| Formula | Space group | Functional | Theoretical least direct gap [eV] | Theoretical band gap with spin-orbit coupling [eV] | Density [g/cm³] | Energy above competing phases [meV/atom] |
|---|---|---|---|---|---|---|
| TiCdLi2O4 | Pmn2_1, no. 31 | DFT-HSE06 | 5.11 | 4.77 | 4.09 | 15 |